Simulation summary

We ran transition-state theory on optB88-vdW//r²SCAN+rVV10 on the reaction O-H* + CoCp(CO)2 → O-Co(CO)2* + CpH (CoCp(CO)2 = dicarbonyl(cyclopentadienyl)cobalt) on methylated amorphous SiO2 with 2.8 Si-CH3/nm² and 1.4 OH/nm² (model of SiOCH) (1.45 nm² cell, gas at 10 Pa) (remark: r2SCAN+rVV10 missed its lab check on sticking probabilities; a structure isn't fully relaxed; one patch of a glass that a learned potential made; the slab may have a lower form) and found that its log10(net TOF / s⁻¹) at 150 °C, without competing reactions is -10.8, its log10(net TOF / s⁻¹) at 250 °C, without competing reactions is -8.4, its log10(net TOF / s⁻¹) at 350 °C, without competing reactions is -7.1 and its log10(net TOF / s⁻¹) at 450 °C, without competing reactions is -6.2. We ran transition-state theory on rev-vdW-DF2//r²SCAN+rVV10 on the reaction MoCl5 → MoCl4* + Cl* at a full inhibitor layer of 1-hexene (bound by BuCHCH2 → C6H11* + ½ H2; 3.4 per nm²), less one molecule per cell, on clean tungsten (110) surface (1.48 nm² cell, gas at 10 Pa) (remark: not checked against measurements; an unconfirmed saddle; the inhibitors move aside, over an unknown barrier; the product can fall back, so it assumes a further step that takes 1 s; with estimated vibrations) and found that its log10(net TOF / s⁻¹) at 250 °C, without competing reactions is 0.8, its log10(net TOF / s⁻¹) at 400 °C, without competing reactions is 0.8 and its log10(net TOF / s⁻¹) at 550 °C, without competing reactions is 0.2. We ran transition-state theory on r²SCAN+rVV10 on the reaction O-H* + Hf(NMe2)4 → O-Hf(NMe2)3* + HNMe2 (Hf(NMe2)4 = tetrakis(dimethylamido)hafnium) at a full inhibitor layer of (dimethylamino)trimethylsilane (bound by SiMe3(NMe2) + H* → SiC3H9* + C2H7N; 2.0 per nm²) on β-Si3N4(0001) slab carrying 6.0 OH and 6.0 NH surface groups per nm² (1.50 nm² cell, gas at 10 Pa) (remark: not checked against measurements; from a constrained structure, not a true saddle; the slab has a lower form; with estimated vibrations) and found that its log10(net TOF / s⁻¹) at 150 °C, without competing reactions is -10.5, its log10(net TOF / s⁻¹) at 250 °C, without competing reactions is -9.0 and its log10(net TOF / s⁻¹) at 350 °C, without competing reactions is -8.0. When the reaction O-H* + MoO2Cl2 → O-MoO2Cl* + HCl at a full inhibitor layer of methanethiol (bound by MeSH + OH* → CH3S* + H2O; 4.5 per nm²) on amorphous Al2O3 with 7.2 OH per 100 Å² of surface (1.11 nm² cell, gas at 10 Pa) is calculated with transition-state theory on HSE06-D3(BJ)//r²SCAN+rVV10 (remark: not checked against measurements; one patch of a glass that a learned potential made; the slab has a lower form; with estimated vibrations), the log10(net TOF / s⁻¹) at 250 °C, without competing reactions is -3.5, the log10(net TOF / s⁻¹) at 400 °C, without competing reactions is -2.7 and the log10(net TOF / s⁻¹) at 550 °C, without competing reactions is -2.2. When the reaction Hf(OtBu)4 → C16H35HfO4* + H* (by C-H scission; Hf(OtBu)4 = tetrakis(tert-butoxo)hafnium) at a full inhibitor layer of acetic acid (bound by AcOH → C2H3O2* + ½ H2; 7.6 per nm²) on bare Ru(0001) (1.57 nm² cell, gas at 10 Pa) is calculated with transition-state theory on rev-vdW-DF2//r²SCAN+rVV10 (remark: not checked against measurements; from a constrained structure, not a true saddle; the final products' energy is unknown; the inhibitors move aside, over an unknown barrier; with estimated vibrations), the log10(net TOF / s⁻¹) at 150 °C, without competing reactions is -55.4, the log10(net TOF / s⁻¹) at 250 °C, without competing reactions is -45.9 and the log10(net TOF / s⁻¹) at 350 °C, without competing reactions is -39.4. We ran transition-state theory on HSE06-D3(BJ)//r²SCAN+rVV10 on the reaction O-H* + Hf(NMe2)4 → O-Hf(NMe2)3* + HNMe2 (Hf(NMe2)4 = tetrakis(dimethylamido)hafnium) at a full inhibitor layer of pyrrole (bound by pyrrole + OH* → C4H4N* + H2O; 3.3 per nm²), less one molecule per cell, on amorphous HfO2 with 6.7 OH per 100 Å² of surface (1.19 nm² cell, gas at 10 Pa) (remark: not checked against measurements; from a constrained structure, not a true saddle; one patch of a glass that a learned potential made; the top may be a constrained point on the way into the layer; with estimated vibrations) and found that its log10(net TOF / s⁻¹) at 150 °C, without competing reactions is 2.5, its log10(net TOF / s⁻¹) at 250 °C, without competing reactions is 1.1 and its log10(net TOF / s⁻¹) at 350 °C, without competing reactions is -0.3.